DFT-PBEsol gives trigonal TaTi3Sb2P2 in P3m1, #156 a volume per atom of 17.6 Å³ per atom. DFT (LDA) predicts that tetragonal ordered Cs0.5Na0.5ZnP in P4mm, #99 has a volume per atom of 22.6 Å³ per atom. PET-MAD-S 1.6 (machine-learned potential) gives Hg3PClI2 in Pm a volume per atom of 32.3 Å³ per atom. BEEF-vdW predicts that orthorhombic Sr2Fe3O5 in Cmmm, #65 has a volume per atom of 14.0 Å³ per atom.